{"formula": "SrCaZnGe", "sg": "F-43m", "xc": "r²SCAN", "N(E_F) [per eV per atom]": 0.068}
{"formula": "C16H19NO4", "sg": "P2_1", "xc": "r2SCAN+rVV10 shifted to the HSE06 gap", "direct absorption onset at α = 1 μm⁻¹ [eV]": 3.89, "theoretical E_onset − E_g [eV]": 0.00, "direct absorption onset at α = 10 μm⁻¹ [eV]": 3.98, "direct absorption coefficient at 589 nm [per μm]": 0.00, "theoretical maximum power conversion efficiency of a 0.5 μm thick solar cell from direct absorption [%]": 0.1}
{"formula": "Sr2FeZrO6", "sg": "Fm-3m", "xc": "r2SCAN+U", "unscreened intraband plasma energy [eV]": 2.63, "lowest plasmon energy [eV]": 1.40, "transparency window width above the plasmon energy [eV]": 0.35, "solar absorptance of an opaque sample [%]": 69, "daylight transmission at 10 nm thickness [%]": 91, "avg. Im ε_inter for λ from 800 to 2500 nm": 4.7}
{"formula": "CrPSe3", "sg": "P2_1/m", "xc": "r2SCAN+rVV10", "number of electrons in occupied 3d states per Cr atom": 4.8, "normalized first moment of the occupied Cr 3d projected density of states about the VBM [eV]": -2.65, "number of electrons in occupied 3p states per P atom": 3.0, "number of electrons in occupied 4p states per Se atom": 4.4, "normalized first moment of the occupied Se 4p projected density of states about the VBM [eV]": -3.56}